Calculated properties

formula  symmetry  method  remark  formation energy [eV atom⁻¹]
CoRhBaP2  I-4m2, No. 119  LDA  doubtful: it includes the strain energy of another functional's geometry  -0.9